| Formula | Symmetry | Case | Functional | Result |
|---|---|---|---|---|
| CoZnSb | F-43m | lead substituting for antimony, 1-in-8 replacement | r2SCAN | density of states within about 0.4 eV of the Fermi energy 0.714 states/eV per atom |
| BaPdAg2(11-20) | R-3m | 9.3 Å thick layer | TM | work function Φ 3.4 eV |